DFT results

At the RPBE level, θ-CuAl2 (101)[010] STGB containing Zn substituted for Al (1.08 solute atoms per nm²) (remark: not checked against measurements; a lower structure of the clean boundary exists) shows a ΔE_seg, most stable site, referenced to the like site in bulk CuAl2 (negative for binding) of -0.18 eV.